When GaPSe2S2 (space group P1) is calculated with r2SCAN+rVV10, the mean Bader basin volume (Ga) is 13.6 Å³, the mean Bader basin volume (P) is 12.6 Å³, the mean Bader basin volume (Se) is 30.5 Å³ and the mean Bader basin volume (S) is 28.3 Å³.

We ran r²SCAN on Pd14GaAl (space group P4/mmm) and found that its mean Bader basin volume (Pd) is 15.5 Å³, its mean Bader basin volume (Ga) is 11.5 Å³ and its mean Bader basin volume (Al) is 6.7 Å³.

We ran r²SCAN on Ba2Pd6GaSn (space group C2/m) and found that its mean Bader basin volume (Ba) is 27.0 Å³, its mean Bader basin volume (Pd) is 22.7 Å³, its mean Bader basin volume (Ga) is 16.2 Å³ and its mean Bader basin volume (Sn) is 23.1 Å³.

We ran r²SCAN on La3Cu3Sb4 (space group I-43d) and found that its mean Bader basin volume (La) is 22.1 Å³, its mean Bader basin volume (Cu) is 16.2 Å³ and its mean Bader basin volume (Sb) is 31.7 Å³.

When Zn4Ga5Al2 (space group Immm) is calculated with r²SCAN, the mean Bader basin volume (Zn) is 15.4 Å³, the mean Bader basin volume (Ga) is 19.0 Å³ and the mean Bader basin volume (Al) is 14.1 Å³.

We ran r2SCAN+rVV10 on KCuTe (space group P6_3/mmc) and found that its mean Bader basin volume (K) is 21.3 Å³, its mean Bader basin volume (Cu) is 20.7 Å³ and its mean Bader basin volume (Te) is 41.8 Å³.

We ran r²SCAN on Nb3Pt4Ga2 (space group C2/m) and found that its mean Bader basin volume (Nb) is 13.3 Å³, its mean Bader basin volume (Pt) is 19.3 Å³ and its mean Bader basin volume (Ga) is 12.0 Å³.

We ran r²SCAN on Fe6B2P (space group Immm) and found that its mean Bader basin volume (Fe) is 9.9 Å³, its mean Bader basin volume (B) is 7.9 Å³ and its mean Bader basin volume (P) is 13.9 Å³.

We ran r2SCAN+U on CuFeAtO6 (space group P42nm) and found that its mean Bader basin volume (Cu) is 7.9 Å³, its mean Bader basin volume (Fe) is 7.5 Å³, its mean Bader basin volume (At) is 12.8 Å³ and its mean Bader basin volume (O) is 12.4 Å³.

We ran r²SCAN on FeNi5Pt6 (space group Cmmm) and found that its mean Bader basin volume (Fe) is 9.3 Å³, its mean Bader basin volume (Ni) is 10.0 Å³ and its mean Bader basin volume (Pt) is 16.6 Å³.

When IrSb2 (space group P2_1/c) is calculated with r²SCAN, the mean Bader basin volume (Ir) is 21.6 Å³ and the mean Bader basin volume (Sb) is 22.8 Å³.

When Y6CuBi2 (space group P-62m) is calculated with r2SCAN+rVV10, the mean Bader basin volume (Y) is 21.4 Å³, the mean Bader basin volume (Cu) is 35.8 Å³ and the mean Bader basin volume (Bi) is 44.3 Å³.

When Sr2Au4GaSi3 (space group P-4m2) is calculated with r²SCAN, the mean Bader basin volume (Sr) is 17.9 Å³, the mean Bader basin volume (Au) is 25.0 Å³, the mean Bader basin volume (Ga) is 16.0 Å³ and the mean Bader basin volume (Si) is 16.7 Å³.

We ran r²SCAN on CaLa2Pd2 (space group P4/mbm) and found that its mean Bader basin volume (Ca) is 17.5 Å³, its mean Bader basin volume (La) is 26.2 Å³ and its mean Bader basin volume (Pd) is 31.4 Å³.

We ran r²SCAN on Ca2NiIr3As4 (space group P-4m2) and found that its mean Bader basin volume (Ca) is 13.2 Å³, its mean Bader basin volume (Ni) is 14.2 Å³, its mean Bader basin volume (Ir) is 22.1 Å³ and its mean Bader basin volume (As) is 17.9 Å³.

When AgGaCr2O8 (space group P-3) is calculated with r²SCAN, the mean Bader basin volume (Ag) is 17.6 Å³, the mean Bader basin volume (Ga) is 6.7 Å³, the mean Bader basin volume (Cr) is 7.1 Å³ and the mean Bader basin volume (O) is 15.0 Å³.